First-principles data

Formula	Symmetry	System	Theory	Remark	Substitution energy E_sub [eV]
Rh₂LaB₂N	I4/mmm	O substitutional on N (ON), 1 of 5 replaced	MS-PBEl	doubtful: it includes the strain energy of another functional's geometry	-1.65
β-PbO	Pbcm	Na substituting for Pb, 1 in 16	HSE06	doubtful: it includes the strain energy of another functional's geometry	1.17
strontium orthovanadate	R3̄m	Cu substitutional on vanadium (Cu_V), 1 of 4 replaced	r2SCAN	doubtful: the cell's symmetry or starting geometry may have kept it from a lower structure	11.52
MoCuAl4	I4/mmm	Cd substituting for Al, 1 in 16	HSE06	-	0.87
modified-fluorite ruthenium dioxide	-	Hf substitutional on Ru (HfRu), 1 of 8 replaced	MACE-MPA-0 (machine-learned potential)	-	-6.43
GaIn₇P₆As₂	P3m1	Sn substitutional on In (SnIn) (site 7 of 7), 1 of 21 replaced	MS0	doubtful: it includes the strain energy of another functional's geometry	1.07
awaruite (FeNi₃)	-	Nb substitutional on Fe (NbFe), 1 of 8 replaced	HSE06	doubtful: it includes the strain energy of another functional's geometry	0.58
FePSe	P21/c	Pb substituting for P, 1 in 12	PBEsol	-	2.70
Nb₅As₄	I4/m	vanadium substitutional on Nb (12-fold site), 1 of 15 replaced	r2SCAN	-	0.26
Ga₂Fe₃	R3̄m	Hg substitutional on Ga (HgGa), 1 of 14 replaced	SevenNet-0 (machine-learned potential)	-	1.67
silver indium telluride	Pna2₁	Pb substitutional on In (PbIn), 1 of 8 replaced	PBEsol	-	0.94
AlCa₃O	Pm3̄m	Na substitutional on Ca (NaCa), 1 of 24 replaced	r2SCAN+SOC	doubtful	1.21
Ga₂Zn₃Ge₃N₈	Cmm2	Cd substitutional on Ga (CdGa) (site 1 of 2), 1 of 4 replaced	HSE06	doubtful: it includes the strain energy of another functional's geometry	3.52
Cu2Al3	P-3m1	Sb substituting for Al (6-fold site), 1 in 18	PBEsol	doubtful	1.64
Zn₃Zr₃N	Fd3̄m	Ti substitutional on Zr (TiZr), 1 of 12 replaced	PBEsol	-	0.24
Nb₂ZrK₃O₉	P3̄m1	Ta substitutional on Nb (TaNb), 1 of 6 replaced	r2SCAN+SOC	doubtful: it includes the strain energy of another functional's geometry	-0.77
Al₂Rh₄FeMg	P4/mmm	Si substitutional on Al (SiAl) (site 1 of 2), 1 of 8 replaced	MACE-MPA-0 (machine-learned potential)	-	0.23
CdI2-type silicon disulfide	-	Nb substitutional on Si (NbSi), 1 of 9 replaced	PET-OMat-S+D3(BJ) (machine-learned potential)	-	0.15
NiRh₂Sc	P4/mmm	Fe substitutional on Rh (FeRh), 1 of 16 replaced	r2SCAN	-	0.72
NiNb₂	I4/mcm	Mo substitutional on Nb (MoNb), 1 of 16 replaced	AM05	doubtful: it includes the strain energy of another functional's geometry	0.34
NiFeAs	P6̄2m	Pt substitutional on Ni (PtNi), 1 of 9 replaced	HSE06	not the ground state; doubtful: it includes the strain energy of another functional's geometry	0.04
A15 IrNb₃	-	Li substitutional on Ir (LiIr), 1 of 8 replaced	PBEsol	-	3.29
BiCaBa₂O₆	R3̄	Cd substitutional on Ca (CdCa), 1 of 4 replaced	PET-OMat-S (machine-learned potential)	-	4.16
Ti₂WZr₂C₅	R3̄m	B substitutional on C (BC) (next to 6 Ti), 1 of 20 replaced	PET-MAD-S 1.6 (machine-learned potential)	-	1.19
ordered Ta₀.₅Nb₀.₅W₂	P3̄m1	Ti substitutional on Ta (TiTa), 1 of 6 replaced	BEEF-vdW	-	0.07
VNb4O12	P1	Ti substituting for Nb (site 2 of 4), 1 in 8	HSE06	-	0.13
2H beta-gallium selenide	-	Fe substitutional on Ga (FeGa), 1 of 16 replaced	r2SCAN+D3(BJ)	-	1.72
TaLaN₂O	Fmm2	S substitutional on N (SN) (4-fold site), 1 of 12 replaced	HSE06	-	1.05
CuPt₃Ca₂As₄	C222	Si substitutional on As (SiAs) (site 2 of 3), 1 of 12 replaced	r2SCAN	-	-0.46
MnZn₂PN₄	Fmm2	Al substitutional on Zn (AlZn), 1 of 8 replaced	SevenNet-0 (machine-learned potential)	-	-2.68
Al₉Cu₄Pt₂	R3	Au substitutional on Pt (AuPt) (site 2 of 2), 1 of 4 replaced	r2SCAN	-	2.05
VNbO₅	Pnma	Hf substitutional on Nb (Hf_Nb), 1 of 4 replaced	r2SCAN+rVV10	-	0.19